DFT results

Task: estimate the DFT (r2SCAN) result for AlB3N2As2 in Pmm2 (at 4 GPa).
Answer: mean electron effective mass 0.42 m_e

Q: What does r2SCAN+rVV10 give for high quartz (SiO2) (under biaxial strain of -2.4% in the (0001) plane, other dimensions fixed)?
A: The mean electron effective mass is 0.53 m_e.
When SiO2 (amorphous) is measured, the electron mass is 0.5 m_e (film, tunnelling effective mass, thermally grown thin oxide, Fowler-Nordheim tunnelling).

Q: What does WC give for BeCd2HgSe4 in Pmm2?
A: The mean electron effective mass is 0.06 m_e.

Task: estimate the DFT-PBE result for NaPO3 in R-3c.
Answer: mean electron effective mass 1.21 m_e